DFT results

1. reaction Ru(EtCp)2* → Ru(cyclo[C(CHCH3)CHCHCHCH])(EtCp)* + H* on Ru(0001) precovered with 7.5 CO per nm², 1.59 nm² cell: RPBE//rev-vdW-DF2 transition-state energy relative to that on the clean surface, both referenced to the gas phase 1.17 eV
2. reaction MoH2Cp2* → MoHCp2* + H* on Si-terminated tetragonal MoSi2(112) precovered with 4.8 CH3 per nm², 1.65 nm² cell: rev-vdW-DF2 (remark: this method missed its lab check on clean surfaces' barriers; the surface itself rearranges; the layer rearranges into a higher form than its reference, and a lower one may exist; the clean surface was searched harder than the layer; it binds differently on the clean surface) transition-state energy relative to that on the clean surface, both referenced to the gas phase 1.41 eV
3. the reaction Mo(CH2CHCH2)Cp(CO)2* → Mo(cyclo[CCHCHCHCH])(CH2CHCH2)(CO)2* + H* on Mo(110) precovered with 11.4 O per nm², 1.75 nm² cell: rev-vdW-DF2 (remark: this method missed its lab check on clean surfaces' barriers; the layer has a lower arrangement that the search missed; the layer rearranges into a higher form than its reference, and a lower one may exist; it binds differently on the clean surface) transition-state energy relative to that on the clean surface, both referenced to the gas phase 4.53 eV
4. N$_{2}$O(ads) → NO(ads) + N(ads) on Rh(111) at an O precoverage of 9.9 nm⁻², 1.01 nm² cell: r2SCAN+rVV10//rev-vdW-DF2 (remark: the same calculation in rev-vdW-DF2 missed its lab check on clean surfaces' barriers; the barrier may be far too high, as the path may not begin at the reactant's lowest pose; the layer rearranges into a higher form than its reference, and a lower one may exist; the search may have missed a lower arrangement of the layer; the saddle is mainly another motion than the bond's breaking; the slab's lower magnetic state isn't used; it binds differently on the clean surface) transition-state energy relative to that on the clean surface, both referenced to the gas phase 1.87 eV
5. SiH$_{3}$Cl* → SiH$_{2}$Cl* + H* on Cl-precovered, Si-terminated CoSi$_{2}$(111) (9.9 Cl/nm²), 1.12 nm² cell: r2SCAN+rVV10//rev-vdW-DF2 (remark: the same calculation in rev-vdW-DF2 missed its lab check on clean surfaces' barriers; the layer has a lower arrangement that the search missed; the surface itself rearranges; the layer rearranges into a higher form than its reference, and a lower one may exist; may include a further rebuilding of the surface; DFT didn't follow the whole path; the clean surface's value is doubtful) transition-state energy relative to that on the clean surface, both referenced to the gas phase 1.85 eV
6. SiCl$_{4}$* dissociation to SiCl$_{3}$* + Cl* on the Ru/Si termination of CsCl-type RuSi(110), Cl-precovered at 6.2 nm⁻², 0.97 nm² cell: r2SCAN+rVV10//rev-vdW-DF2 (remark: the same calculation in rev-vdW-DF2 missed its lab check on clean surfaces' barriers; the search may have missed a lower arrangement of the layer; DFT didn't follow the whole path; the clean surface's value is doubtful) transition-state energy relative to that on the clean surface, both referenced to the gas phase 1.31 eV
7. dissociation of adsorbed HCOOH to adsorbed HCOO and H on Ir(111) with 3.1 preadsorbed acetylacetonate ligands per nm², 1.61 nm² cell, acac: acetylacetonate: r2SCAN+rVV10//rev-vdW-DF2 (remark: the same calculation in rev-vdW-DF2 missed its lab check on clean surfaces' barriers; the layer has a lower arrangement that the search missed; counts from the reactant's rearranged layer; the top may be too high, as its layer is in a higher form than the reactant's; the search may have missed a lower arrangement of the layer; it binds differently on the clean surface; the clean surface's cell may differ in width) transition-state energy relative to that on the clean surface, both referenced to the gas phase 0.39 eV
8. TaBr$_{5}$* + H* → TaBr$_{4}$* + HBr* step on Si-terminated TaSi$_{2}$(10$\bar{1}$2) bearing a H precoverage of 13.8 atoms per nm², 1.53 nm² cell: r2SCAN+rVV10//rev-vdW-DF2 (remark: the same calculation in rev-vdW-DF2 missed its lab check on clean surfaces' barriers; the barrier may be too high, as the path starts above the reactants' lowest state; the layer rearranges into a higher form than its reference, and a lower one may exist; it binds differently on the clean surface) transition-state energy relative to that on the clean surface, both referenced to the gas phase 1.52 eV
9. reaction Ru(acac)3* → Ru(acac)2* + acac* on Al-terminated RuAl(100) precovered with 11.2 H per nm², 1.61 nm² cell, acac: acetylacetonate: RPBE//rev-vdW-DF2 (remark: the clean surface's value is doubtful) transition-state energy relative to that on the clean surface, both referenced to the gas phase -1.80 eV
10. reaction H2* → 2 H* on Al/Ir-terminated IrAl(110) precovered with 3.9 Al per nm², 1.02 nm² cell: r2SCAN+rVV10//rev-vdW-DF2 (remark: the same calculation in rev-vdW-DF2 missed its lab check on clean surfaces' barriers; the clean surface's value is doubtful; it binds differently on the clean surface) transition-state energy relative to that on the clean surface, both referenced to the gas phase 1.13 eV
11. dissociation of adsorbed SiH$_{3}$N(CH$_{3}$)$_{2}$ into adsorbed SiH$_{2}$N(CH$_{3}$)$_{2}$ and adsorbed H on Si-terminated MnP-type RhSi(011) (axes b < a < c) precovered with 12.6 Si atoms/nm², 1.58 nm² cell: rev-vdW-DF2 (remark: this method missed its lab check on clean surfaces' barriers; the search may have missed a lower arrangement of the layer; it binds differently on the clean surface) transition-state energy relative to that on the clean surface, both referenced to the gas phase 1.22 eV
12. reaction SiH$_{3}$CH$_{3}$* → SiH$_{2}$CH$_{3}$* + H* on Ni/Si-terminated NiSi(111) precovered with 1.9 (Cp) per nm², 1.54 nm² cell: optB88-vdW//rev-vdW-DF2 (remark: the same calculation in rev-vdW-DF2 missed its lab check on clean surfaces' barriers; the clean surface's cell may differ in width) transition-state energy relative to that on the clean surface, both referenced to the gas phase -0.02 eV
13. surface reaction SiH$_{3}$CH$_{3}$(ads) → SiH$_{2}$CH$_{3}$(ads) + H(ads) on Co/Si-terminated CoSi(100) initially covered with 8.5 Cl adatoms per nm², 1.17 nm² cell: rev-vdW-DF2 (remark: this method missed its lab check on clean surfaces' barriers; the surface itself rearranges; it binds differently on the clean surface) transition-state energy relative to that on the clean surface, both referenced to the gas phase 1.69 eV
14. the reaction SiHCl3* → SiHCl2* + Cl* on Si-terminated PtSi(011) (axes b < a < c) precovered with 3.8 CH2CHCH2 per nm², 1.58 nm² cell: RPBE//rev-vdW-DF2 (remark: the barrier may be too high, as the path starts above the reactants' lowest state; the layer rearranges into a higher form than its reference, and a lower one may exist; DFT didn't follow the whole path; the clean surface's value is doubtful) transition-state energy relative to that on the clean surface, both referenced to the gas phase 1.62 eV
15. SiHCl$_{3}$* → SiHCl$_{2}$* + Cl* on F-precovered, Si-terminated NbSi$_{2}$(10$\bar{1}$2) (11.7 F/nm²), 1.53 nm² cell: optB88-vdW//rev-vdW-DF2 (remark: the same calculation in rev-vdW-DF2 missed its lab check on clean surfaces' barriers; the layer has a lower arrangement that the search missed; the barrier may be too high, as the path starts above the reactants' lowest state; the surface itself rearranges; counts from the reactant's rearranged layer; the top may be too high, as its layer is in a higher form than the reactant's; may include a further rebuilding of the surface; the clean surface's value is doubtful) transition-state energy relative to that on the clean surface, both referenced to the gas phase 1.41 eV
16. TaBr$_{4}$–Br bond-breaking step TaBr$_{5}$* → TaBr$_{4}$* + Br* on Al-terminated Al$_{3}$Ta(110) with 3.6 CH$_{3}$CH(CH$_{2}$)CH$_{3}$ nm⁻² preadsorbed, 1.4 nm² cell: r2SCAN+rVV10//rev-vdW-DF2 (remark: the same calculation in rev-vdW-DF2 missed its lab check on clean surfaces' barriers; the layer rearranges into a higher form than its reference, and a lower one may exist; it binds differently on the clean surface) transition-state energy relative to that on the clean surface, both referenced to the gas phase 2.30 eV
17. the reaction OH* → H* + O* on Si-terminated Mo3Si(110) precovered with 11.8 O per nm², 1.35 nm² cell: optB88-vdW//rev-vdW-DF2 (remark: the same calculation in rev-vdW-DF2 missed its lab check on clean surfaces' barriers; the layer has a lower arrangement that the search missed; the surface itself rearranges; the layer rearranges into a higher form than its reference, and a lower one may exist) transition-state energy relative to that on the clean surface, both referenced to the gas phase -0.18 eV
18. reaction AlI3* → AlI2* + I* on Al-terminated θ-CuAl2(001) precovered with 2.2 dmap per nm², 1.83 nm² cell, dmap: 1-dimethylamino-2-propoxide: RPBE//rev-vdW-DF2 (remark: the surface itself rearranges; the clean surface's cell may differ in width; the clean surface's value is doubtful) transition-state energy relative to that on the clean surface, both referenced to the gas phase 0.96 eV
19. reaction SiH2I2* → SiH2I* + I* on Si-terminated IrSi(011) (axes b < a < c) precovered with 4.4 PF3 per nm², 1.57 nm² cell: rev-vdW-DF2 (remark: this method missed its lab check on clean surfaces' barriers; it binds differently on the clean surface; the clean surface's value is doubtful) transition-state energy relative to that on the clean surface, both referenced to the gas phase 1.41 eV
20. reaction Ti(N(CH3)2)2Cl2* → Ti(N(CH3)2)Cl2* + N(CH3)2* on Al-terminated Al3Ti(110) precovered with 7.1 CH3 per nm², 1.4 nm² cell: r2SCAN+rVV10//rev-vdW-DF2 (remark: the same calculation in rev-vdW-DF2 missed its lab check on clean surfaces' barriers; the layer has a lower arrangement that the search missed; the layer rearranges into a higher form than its reference, and a lower one may exist; the search may have missed a lower arrangement of the layer; the layer is metastable; only an estimate, as no saddle converged; it binds differently on the clean surface) transition-state energy relative to that on the clean surface, both referenced to the gas phase 4.04 eV
21. the reaction Si2Cl6* → 2 SiCl3* on Si-terminated C54-TiSi2(111) precovered with 3.7 CH3CH(CH3)O per nm², 1.36 nm² cell: RPBE//rev-vdW-DF2 (remark: the barrier may be too high, as the path starts above the reactants' lowest state; the surface itself rearranges; the layer rearranges into a higher form than its reference, and a lower one may exist; only an estimate, as no saddle converged; the clean surface's value is doubtful) transition-state energy relative to that on the clean surface, both referenced to the gas phase 1.37 eV
22. the reaction AlH(CH3)2* → AlH(CH3)* + CH3* on Al/Ni-terminated NiAl(110) precovered with 3.7 (Cp) per nm², 1.64 nm² cell: rev-vdW-DF2 (remark: this method missed its lab check on clean surfaces' barriers; the barrier may be far too high, as the path may not begin at the reactant's lowest pose; the clean surface's cell may differ in width) transition-state energy relative to that on the clean surface, both referenced to the gas phase 0.64 eV
23. ScBr$_{3}$* → ScBr$_{2}$* + Br* on Al/Sc-terminated Al$_{3}$Sc(111) with 5.2 preadsorbed C$_{2}$H$_{5}$ per nm², 1.16 nm² cell: r2SCAN+rVV10//rev-vdW-DF2 (remark: the same calculation in rev-vdW-DF2 missed its lab check on clean surfaces' barriers; the layer rearranges into a higher form than its reference, and a lower one may exist; getting through the layer probably has a higher barrier; it binds differently on the clean surface) transition-state energy relative to that on the clean surface, both referenced to the gas phase 1.86 eV
24. Co(CO)$_{3}$(NO)* → Co(CO)$_{3}$* + NO* step on a mixed Al/Co-terminated CoAl(110) slab carrying 4.4 co-adsorbed H per nm², 0.91 nm² cell: optB88-vdW//rev-vdW-DF2 (remark: the same calculation in rev-vdW-DF2 missed its lab check on clean surfaces' barriers; the program warned about an electronic state; the clean surface's value is doubtful) transition-state energy relative to that on the clean surface, both referenced to the gas phase 0.65 eV
25. WOF$_{4}$* dissociation into WF$_{4}$* and O* on the Si-terminated (112) surface of tetragonal WSi$_{2}$ with 5.6 preadsorbed I atoms per nm², 1.24 nm² cell: optB88-vdW//rev-vdW-DF2 (remark: the same calculation in rev-vdW-DF2 missed its lab check on clean surfaces' barriers; the layer has a lower arrangement that the search missed; the surface itself rearranges; the layer rearranges into a higher form than its reference, and a lower one may exist; may include a further rebuilding of the surface; DFT didn't follow the whole path; it binds differently on the clean surface; the clean surface's value is doubtful) transition-state energy relative to that on the clean surface, both referenced to the gas phase 1.26 eV
26. reaction NiCp(NO)* → Ni(Cp)* + NO* on Si-terminated NiSi2(111) precovered with 15.6 Ni per nm², 1.15 nm² cell: rev-vdW-DF2 (remark: this method missed its lab check on clean surfaces' barriers; it binds differently on the clean surface) transition-state energy relative to that on the clean surface, both referenced to the gas phase -0.54 eV